DFT-r2SCAN predicts that NaTi2W2N5 (R-3m) has a percentage of total facet area from the dominant form in the equilibrium morphology of 34 %, a degree of elongation of the equilibrium particle shape of 1, an ECS sphericity of 0.91 and an E_f of a 5 nm nanoparticle of -0.981 eV atom⁻¹.

DFT-r2SCAN gives RbHf5Zr2N8 (P-6m2) a percentage of total facet area from the dominant form in the equilibrium morphology of 65 %, a degree of elongation of the equilibrium particle shape of 1 and an E_f of a 5 nm nanoparticle of -1.647 eV atom⁻¹.